DFT results

monoclinic AgAu$_3$GaZn (P2$_1$/m, no. 11) by DFT (r2SCAN) => first-neighbor distance r(Au–Ga) 2.69 Å, first-neighbor distance r(Au–Zn) 2.69 Å, first-neighbor distance r(Ag–Ga) 2.74 Å
BaY2Si2S8 (Cc) by DFT (r2SCAN) => first-neighbor distance r(Si–S) 2.10 Å, first-neighbor distance r(Y–S) 2.72 Å, first-neighbor distance r(Ba–S) 3.06 Å
Na3ThBr7 (Cm) by r²SCAN+rVV10 => first-neighbor distance r(Na–Br) 2.86 Å, first-neighbor distance r(Th–Br) 2.90 Å
rhombohedral Ga$_2$LaMg$_2$Pd$_2$ (R-3m, no. 166) by DFT (r2SCAN) => first-neighbor distance r(Pd–Ga) 2.57 Å, first-neighbor distance r(Mg–Pd) 2.73 Å, first-neighbor distance r(La–Ga) 3.30 Å
orthorhombic O$_6$Pt$_3$Y (Cmmm, no. 65) by DFT (r2SCAN) => first-neighbor distance r(Pt–O) 1.99 Å, first-neighbor distance r(Y–O) 2.30 Å
orthorhombic Cu$_2$Te$_2$Y$_5$ (Cmce, no. 64) by r²SCAN+rVV10 => Cu–Cu nearest-neighbor distance 2.81 Å, first-neighbor distance r(Y–Cu) 2.90 Å, first-neighbor distance r(Y–Te) 3.15 Å
rhombohedral La$_6$O$_8$Se (R-3, no. 148) by DFT (r2SCAN) => first-neighbor distance r(La–O) 2.36 Å, first-neighbor distance r(La–Se) 2.99 Å
Na4ScNp3S8 (R-3m) by DFT (r2SCAN) => first-neighbor distance r(Sc–S) 2.66 Å, first-neighbor distance r(Np–S) 2.79 Å, first-neighbor distance r(Na–S) 2.90 Å
triclinic C$_{16}$H$_8$Cl$_2$N$_6$NiO$_4$ (P-1, no. 2) by r²SCAN+rVV10 => first-neighbor distance r(H–Cl) 2.39 Å
monoclinic vanadium(III) oxyfluoride (C2, no. 5) by r²SCAN+U => first-neighbor distance r(V–O) 1.86 Å, first-neighbor distance r(V–F) 2.06 Å
Cu2MnZrS4 (I-42m) by DFT (r2SCAN) => first-neighbor distance r(Cu–S) 2.31 Å, first-neighbor distance r(Mn–S) 2.40 Å, first-neighbor distance r(Zr–S) 2.43 Å
triclinic Br$_{15}$Os$_2$Y$_{10}$ (P-1, no. 2) by r²SCAN+rVV10 => first-neighbor distance r(Y–Os) 2.61 Å, first-neighbor distance r(Y–Br) 2.85 Å
orthorhombic CuNiRhS$_4$ (Imma, no. 74) by DFT (r2SCAN) => first-neighbor distance r(Cu–S) 2.26 Å, first-neighbor distance r(Ni–S) 2.28 Å, first-neighbor distance r(Rh–S) 2.35 Å
tetragonal Ni$_9$PtTi$_2$ (P4/mmm, no. 123) by DFT (r2SCAN) => first-neighbor distance r(Ti–Ni) 2.50 Å, Ni–Ni nearest-neighbor distance 2.52 Å, first-neighbor distance r(Ni–Pt) 2.53 Å
rhombohedral C$_5$O$_3$Ti$_8$ (R-3m, no. 166) by DFT (r2SCAN) => first-neighbor distance r(Ti–C) 2.09 Å, first-neighbor distance r(Ti–O) 2.20 Å
triclinic Ag$_4$AlGa$_2$ (P-1, no. 2) by DFT (r2SCAN) => Ag–Ag nearest-neighbor distance 2.78 Å, first-neighbor distance r(Ag–Al) 2.79 Å, first-neighbor distance r(Ag–Ga) 2.80 Å